| crystal | symmetry | case | theory | remark | result |
|---|---|---|---|---|---|
| Ag₁₀FeCu₅ | P4mm, #99 | middle one of the dopant pairs | LDA | - | near-Fermi-level density of states (DOS, window half-width ≈ 0.4 eV) 0.460 states/eV per atom; spin polarization near the Fermi level -38.97 %; total magnetic moment per cell 5.444 μ_B; maximum spin magnetic moment on a single atom 2.866 μ_B |
| NbMo3S7Se | Pm | neutral Mo interstitial, 24-atom cell | rVV10 | doubtful: the cells may differ in a second way, such as a distortion that only some of them made, so their differences needn't come from the stated change | near-Fermi-level density of states (DOS, window half-width ≈ 0.4 eV) 0.289 states/eV per atom |